Task: estimate the DFT-r2SCAN result for tin substituting for indium (11-fold site) in monoclinic In2 Pd1 (C2/m, no. 12) (1 in 24).
Answer: lattice parameter along the a axis 6.328 angstrom, b-axis length 12.78 angstrom, c lattice constant 6.301 angstrom, ⟨d⟩ from the doped site to its 11 NNs 3.092 angstrom and atomic volume change ΔΩ/Ω0 -0.083 %

Task: estimate the DFT-r2SCAN result for germanium substituting for arsenic (site 2 of 3) in triclinic As5 In6 Sb1 (P-1, no. 2) (1 in 10).
Answer: lattice parameter along the a axis 4.046 angstrom, b-axis length 7.074 angstrom, c lattice constant 10.78 angstrom, ⟨d⟩ from the doped site to its 6 NNs 2.860 angstrom and atomic volume change ΔΩ/Ω0 0.200 %

Task: estimate the DFT-PBEsol result for scandium substituting for barium in hexagonal Ba1 Ni1 O3 (P63mc, no. 186) (1 in 6).
Answer: lattice parameter along the a axis 5.518 angstrom, c lattice constant 4.831 angstrom and atomic volume change ΔΩ/Ω0 -1.647 %

Task: estimate the DFT-r2SCAN result for tin substituting for germanium (site 5 of 5) in rhombohedral Ge13 Si1 (R3, no. 146) (1 in 52).
Answer: lattice parameter along the a axis 10.61 angstrom, c lattice constant 9.824 angstrom, ⟨d⟩ from the doped site to its 4 NNs 2.586 angstrom and atomic volume change ΔΩ/Ω0 0.883 %